1. NiAs-type RhTe, r2SCAN-relaxed structure: LAK mean Fermi velocity vF 6.79 ×10⁵ m/s
2. CH2CH adsorbed on Al-terminated Al3Ti(110): rev-vdW-DF2 (remark: this method missed its lab check) formation energy w.r.t. CH4(g) + H2(g) 2.13 eV
3. gaseous MoH, name: molybdenum monohydride: CCSD(T)//ωB97X-D3(BJ) (remark: not checked against measurements; spin-contaminated) vertical electron affinity 0.56 eV
4. wurtzite-type Al0.67Sc0.33N with boron substituted on 8.33% of the cation sites, (0001) monodomain film, in-plane biaxial strain 0%, a single quasi-random Al28Sc16B4N48 configuration: r²SCAN (remark: the same calculation in r2SCAN+rVV10 missed its lab check) out-of-plane d33,f of a substrate-clamped film 10.39 pm/V
5. clean Ge(001)-2×1, reaction PH3(g) → PH2* + H* (dissociative adsorption; PH2 goes to the Ge atom and H to the Sn atom) at neighbouring atoms of two dimers in one row (bare Ge and bare Sn), 2.56 nm² cell: HSE06-D3(BJ)//r2SCAN+rVV10 (remark: r2SCAN+rVV10 missed its lab check on barriers) activation energy from the adsorbed state 0.95 eV, TS energy vs. separated reactants -0.17 eV, barrier for the reverse reaction 0.81 eV
6. cubic W (space group Im-3m, cubic), [1-10]-oriented step edge on the (110) face, obtained from the unreconstructed stepped (7 7 -2) surface with single-layer steps and 11.1 Å terraces: r2SCAN+rVV10 on rescaled PBEsol geometries (remark: such dipoles came out smaller than the few measured ones) step dipole moment per repeat unit (positive when it reduces the work function) 0.416 D
7. Ga-Zn-O in the amorphous phase (Ga:Zn at. ratio 5:1), O atom (bonded to 4 Ga; to 3 Ga without the defect; 3.72 Å from the defect) at an O vacancy (charge 0; the missing O was bonded to 3 Ga; nearest metals Ga at 1.5 Å, Ga at 1.6 Å, Ga at 2.2 Å, Ga at 3.4 Å and Ga at 3.7 Å): r²SCAN (remark: not checked against measurements; a learned potential made the glass; with the core hole its sign may differ) initial-state O 1s core-level binding energy shift relative to the O average in the defect-free film 0.16 eV, defect-induced initial-state shift in the O 1s binding energy of the same atom -0.05 eV
8. aqueous cleavage of the Sn-O bond of Sn(OH)3-OIn(OH)2(H2O) (a cluster model of an oxide of In, Ga, Zn or Sn, such as IGZO or ITO) by HF2⁻, 3 additional explicit water molecules, 1 M etchant, pathway in which the metal first binds the incoming group: LC-ωPBE-D3(BJ)/SMD//B3LYP-D4 (remark: this method missed its lab check; includes the metal's uptake of water; the metal may hold too few waters; forms with a further bridge, which can be much lower, were left out) G(reactant complex) − G(separated reactants) at 25 °C -60.8 kJ mol⁻¹, G(TS1) − G(separated reactants) for Sn–F bond formation with H transfer at 25 °C -54.2 kJ mol⁻¹, free-energy difference at 25 °C (first intermediate, with the bond intact and a non-water entering group attached to the metal, minus separated reactants) -102.1 kJ mol⁻¹, Gibbs free energy of TS2 (Sn–F bond formation) relative to the separated reactants at 25 °C -58.5 kJ mol⁻¹, G(INT2) − G(separated reactants) at 25 °C (bond intact, new non-aqua ligand on the metal) -122.5 kJ mol⁻¹, free energy of the third transition state (Sn-O bond breaking) with respect to the isolated reactants at 25 °C -65.2 kJ mol⁻¹
9. Ti(CH2)(CH3)* dissociation into Ti(CH3)* and CH2* on the N/Ti-terminated TiN(100) surface: harmonic transition-state theory on rev-vdW-DF2 (remark: this method missed its lab check on barriers) log10(kf/s⁻¹) at 200 °C -8.1, log10(kf/s⁻¹) at 300 °C -4.5, log10(kf/s⁻¹) at 400 °C -1.9, 300 °C reverse rate constant per site at unit coverages, log10(k/s⁻¹) 12.2
10. HfSi2 (space group Cmcm), interstitial Si: r²SCAN (remark: not checked against measurements) migration volume along c 4.5 Å3, effective attempt frequency from the Vineyard formula, c direction 2.9 THz, absolute value of the imaginary vibrational frequency at the transition state for the jump along the c axis 3.9 THz
11. baddeleyite-type HfO2, Si_Hf–N_i, charge +2, C1 symmetry, local vibrational mode: the 2nd highest of 4, an asymmetric O-N-O stretch: r²SCAN fraction of the mode's kinetic energy localized on the defect's N atom 0.65, squared amplitude of the normalised mass-weighted eigenvector on one O atom at a distance of 1.32 Å from the defect N 0.17, squared amplitude of the normalised mass-weighted eigenvector on one O atom at a distance of 1.31 Å from the defect N 0.15
12. a-Si3N4 surface bearing 4.3 NH2 groups and 4.3 NH groups per nm², reaction Ru(dmbd)(CO)3 → Ru(dmbd)(CO)2* + CO (Ru(dmbd)(CO)3 = tricarbonyl(2,3-dimethylbutadiene)ruthenium) at a full inhibitor layer of butanal (bound by butanal → C4H8O*; 0.9 per nm²), surface cell area 1.16 nm²: HSE06-D3(BJ)//r2SCAN+rVV10 (remark: not checked against measurements; from a constrained structure, not a true saddle; its edge-sharing tetrahedra may be unusually reactive; one patch of a glass that a learned potential made; the constraint may raise the top; the slab has a lower form; the true top may be higher) apparent activation energy relative to the separated reactants 1.00 eV, activation barrier from the adsorbed state 1.87 eV, shift of the transition-state energy by the inhibitor, inhibited less uninhibited surface, each at its best site -0.04 eV